Calculated properties

Task: estimate the HSE06 ΔSCF on r2SCAN+rVV10 geometries result for a C atom (bonded to 3 H and N; one of 2 alike) of intact adsorbed 1,3-dimethylimidazol-2-ylidene on non-crystalline SiO2 carrying 4.1 OH per nm² of surface (0.69 nm⁻² coverage) (remark: not checked against measurements; one small patch, and a learned potential made the glass; the surface is metastable, as it has a lower form; at best metastable, as a reacted form is lower).
Answer: core-level C 1s binding-energy shift (relative to C bonded to 3 H and N in gaseous IMe) 0.51 eV

Task: estimate the DFT (r2SCAN) result for an In atom (neighbours O at 2.06, 2.11, 2.11, 2.20 and 2.23 Å; nearest metal Ga at 3.02 Å; 2.31 Å from the defect) at an O vacancy (charge +1; the missing O was bonded to 2 In and 1 Ga; nearest metals Ga at 1.7 Å, In at 2.3 Å, In at 2.3 Å, Ga at 3.3 Å and Zn at 3.3 Å) in amorphous InGaZnO4 of low density (4.75 g/cm³) (remark: a learned potential made the glass; this form is never the stable one in HSE06).
Answer: s-orbital spin population in the atom's PAW sphere 0.009 electrons, atomic p spin population (PAW sphere) 0.001 electrons and d contribution to the atomic spin moment inside the PAW sphere 0.001 electrons

Task: estimate the DFT (r2SCAN) result for C trapped at a vacancy of Ti in orthorhombic TiSi2 (Fddd) (remark: not checked against measurements).
Answer: log10 of the vacancy concentration per host atom required to trap 50% of the C at 100 °C -9.0, log10 of the vacancy concentration per host atom required to trap 50% of the C at 400 °C -5.3 and log10 of the vacancy concentration per host atom required to trap 50% of the C at 800 °C -3.6

Task: estimate the scalar-relativistic Hartree-Fock result for the Na + Cr system (two neutral atoms in free space) (lowest-energy spin-unrestricted solution found) (remark: unlike r2SCAN's).
Answer: N↑ − N↓ at 0.4 Å separation 3, N↑ − N↓ at 0.45 Å separation 3, N↑ − N↓ at 0.8 Å separation 3, N↑ − N↓ at 0.9 Å separation 5, N↑ − N↓ at 1 Å separation 5 and N↑ − N↓ at 1.1 Å separation 5